The (0001) surface of FeCo4 (R-3m) (8.0 Å film) was studied in PBEsol, where its mean nearest-neighbour distance equals 2.298 Å, its film thickness measured between the outermost atomic centers equals 6.914 Å and its separation of the closest pair of atoms equals 2.245 Å.
A neutral O interstitial in NaNiAsO4 (P-1) (42-atom cell) was studied in N12-SX, where its calculated largest E_g near the Fermi energy equals 4.069 eV, its calculated highest occupied to lowest unoccupied eigenvalue gap equals 4.069 eV, its cell spin magnetic moment equals 12 μB and its largest atomic spin magnetic moment equals 1.726 μB.
Within PBEsol, Cs2MnI6 (Fm-3m) is found to have a formation energy per atom of -1.08 eV per atom.
Within rev-vdW-DF2, the (001) face of YWN2 (Pnma, #62) (5.2 Å thick film) is found to have a work function of 4.60 eV.
A (001) film of Pd4Au5 (about 12 Å thick ({100} on the underlying cubic axes), with Cu for the outermost Au) was studied in HSE06, where its work function equals 4.84 eV.
Within PBEsol, Pb2TaRuO6 (R-3, #148) is found to have an elastic constant C13 of 162.1 GPa, an elastic constant C33 of 243.1 GPa, an elastic constant C44 of 69.16 GPa, a largest atomic spin magnetic moment of 0.637 μB, a Voigt-Reuss-Hill Poisson ratio ν_VRH of 0.387 and a polycrystalline longitudinal sound velocity of 5.007 km/s.
The (11-20) face of BaSrTe2 (R3m, #160) (9.4 Å thick film) was studied in PBEsol, where its electron affinity equals 2.45 eV.
Within r2SCAN, the (0001) face of Fe2Co2Ge (R-3m, #166) (4.1 Å thick film) is found to have a mean nearest-neighbour distance of 2.329 Å, a film thickness measured between the outermost atomic centers of 3.115 Å and a separation of the closest pair of atoms of 2.303 Å.
An As substitutional on Se in Ba2RuO2Se2 (C2/m, #12) (doped with 25% arsenic) was studied in r2SCAN, where its cell spin magnetic moment equals 3 μB and its largest atomic spin magnetic moment equals 1.222 μB.
Within HSE06, the (100) surface of SrBe2N2 (I4/mcm) (8.4 Å film) is found to have an E_vac − E_VBM of 5.04 eV.
Within rVV10+U, PrCuSb2 (P4/nmm, #129) is found to have a near-Fermi-level density of states (DOS, window half-width ≈ 0.2 eV) of 0.309 states/eV per atom, an electron spin polarization in an energy window around E_F of -0.57 % and a largest atomic spin magnetic moment of 1.996 μB.
The (010) surface of CrRh5 (Cmmm) (16.8 Å film) was studied in PBEsol, where its work function equals 4.97 eV.
Experiment gives undoped Ga2S3 (Cc) a band gap of 3.2 eV. A Na substitutional on Ga (site 1 of 2) in monoclinic Ga2S3 (Cc, #9) (doped with 4.17% sodium) was studied in r2SCAN, where its calculated largest E_g near the Fermi energy equals 1.463 eV and its calculated highest occupied to lowest unoccupied eigenvalue gap equals 1.463 eV.
Within HSE06, the (100) surface of BeTl2SiTe4 (I-42m) (12.5 Å film) is found to have an E_vac − E_VBM of 5.78 eV.
Within MACE-MPA-0 (machine-learned potential), Ti3Cr5 (Im-3m) is found to have a volume of 13.4 A^3/atom.
Within SOGGA, a neutral Al vacancy defect in Y4AlS3 (Cmmm, #65) (calculated in a cell of 32 atoms) is found to have a near-Fermi-level density of states (DOS, window half-width ≈ 0.4 eV) of 0.433 states/eV per atom.
The (101) face of PdAg4Zn5 (P4/mmm, #123) (12.1 Å thick film) was studied in HSE06, where its near-Fermi-level density of states (DOS, window half-width ≈ 0.2 eV) equals 0.235 states/eV per atom.
Within r2SCAN, TaRh5Ga4 (P4/mmm, #123) is found to have a lattice parameter along the a axis of 2.941 Å, a cell parameter along the c axis of 16.09 Å, a calculated density of 11.63 g/cm³, a mean nearest-neighbour distance of 2.594 Å and a separation of the closest pair of atoms of 2.568 Å.
A neutral Ru vacancy (site 1 of 3) in Ru3IrCu2Al6 (P4mm) (48-atom cell, from the pure elements) was studied in MACE-MPA-0 (machine-learned potential), where its energy of formation equals 1.11 eV.
Within BLYP, a Ru substitutional on Cd in NaCl-type CdS (site fraction 1/27) (remark: doubtful: it includes the strain energy of another functional's geometry) is found to have a ΔE_sub of 1.06 eV.
A Ni substitutional on Ag in CsAgO (I4/mmm, #139) (site fraction 1/12) was studied in HSE12, where its calculated largest E_g near the Fermi energy equals 2.432 eV, its calculated highest occupied to lowest unoccupied eigenvalue gap equals 2.432 eV, its cell spin magnetic moment equals 1 μB and its largest atomic spin magnetic moment equals 1.006 μB.
Li2Al2SeTe3 (C2, #5) was studied in r2SCAN, where its m_e* equals 0.37 m_e.
Within LDA, AlGaSeSTe (Cc, #9) is found to have a formation energy per atom of -0.69 eV per atom.
An In substitutional on Ga (site 3 of 5) in Ga5Al3N7P (P3m1, #156) (site fraction 1/15) was studied in SOGGA, where its calculated highest occupied to lowest unoccupied eigenvalue gap equals 0.000 eV.